Calculated properties

## Ta$_2$Se/monolayer α-In$_2$Se$_3$ (tetrahedral In down) contact
r²SCAN+rVV10 with HSE06 band edges results
remark: this method failed a lab check: a barrier's change between two contacts, against spectra
electron injection barrier: 0.119 eV
hole injection barrier: 1.418 eV

## film of HfRu on CdTe(001)
r²SCAN with HSE06 band edges results
remark: this method failed its lab check
electron injection barrier: 1.00 eV
hole injection barrier: 0.24 eV

## amorphous Y0.7Pr0.3O1.5 on monolayer MoS2
r²SCAN with hybrid band edges results
remark: a learned potential made the glass; this method failed its lab check; 4f levels left out
barrier height for electrons going from MoS$_2$ to Y$_{0.7}$Pr$_{0.3}$O$_{1.5}$: 3.419 eV
barrier height for holes going from MoS$_2$ to Y$_{0.7}$Pr$_{0.3}$O$_{1.5}$: -0.062 eV

## amorphous AlPrO$_3$ gate dielectric on GaN
r²SCAN with hybrid band edges results
remark: a learned potential made the glass; this method failed a lab check: barrier for electrons; 4f levels left out
barrier height for electrons going from GaN to AlPrO$_3$: 1.931 eV

## orthorhombic CaSc$_2$O$_4$(001) contacted by fcc Ag(100)
r²SCAN+rVV10 with HSE06 band edges results
remark: this method failed a lab check: a barrier's change between two metals on one substrate
electron injection barrier: 1.86 eV
hole injection barrier: 3.34 eV

## MnB on GaN(000-1)
r²SCAN with HSE06 band edges results
remark: this method failed its lab check
electron injection barrier: 0.68 eV
hole injection barrier: 2.47 eV

## Ag(111) on SrMoO$_4$(001)
r²SCAN+rVV10 with HSE06 band edges results
electron injection barrier: 0.95 eV

## Cmcm ZrSi2(010) on F-43m SiGe(110)
r²SCAN+rVV10 with HSE06 band edges results
remark: this method failed a lab check: a barrier's change between two metals on one substrate
electron injection barrier: 0.81 eV
hole injection barrier: 0.20 eV

## HfRu on InAs(001)
r²SCAN with HSE06 band edges results
remark: this method failed its lab check
electron injection barrier: -0.42 eV
hole injection barrier: 0.67 eV

## film of ScRe$_2$ on ZnO(10$\bar{1}$0)
r²SCAN with HSE06 band edges results
remark: this method failed its lab check
electron injection barrier: -0.15 eV
hole injection barrier: 2.65 eV

## the interface of Pt(001) on GaN(0001)
r2SCAN results
remark: the cell has a built-in field; an idealized interface; this method failed its lab check on Si and Ge
n-type Schottky barrier height: 1.58 eV
hole barrier height: 0.77 eV

## Pd2B on SiGe(110)
r²SCAN with HSE06 band edges results
remark: this method failed its lab check
electron injection barrier: 0.73 eV
hole injection barrier: 0.30 eV

## RhTe on Ge(110)
r²SCAN with HSE06 band edges results
remark: this method failed its lab check
electron injection barrier: 0.59 eV
hole injection barrier: 0.06 eV

## tetragonal BaHfN$_2$(001) contacted by delafossite PtCoO$_2$(01$\bar{1}$2)
r²SCAN+rVV10 with HSE06 band edges results
remark: this method failed a lab check: a barrier's change between two metals on one substrate
electron injection barrier: 1.79 eV
hole injection barrier: 0.35 eV

## film of ScPd on F-terminated diamond(111)
r²SCAN with HSE06 band edges results
remark: this method failed its lab check
electron injection barrier: 0.80 eV
hole injection barrier: 4.50 eV

## film of Os on ZnS(110)
r²SCAN with HSE06 band edges results
remark: this method failed a lab check: a barrier's change between two contacts on one III–V crystal; this method failed a lab check: a barrier's change between two nitrides or other such compounds on Si or Ge
electron injection barrier: 1.18 eV
hole injection barrier: 2.18 eV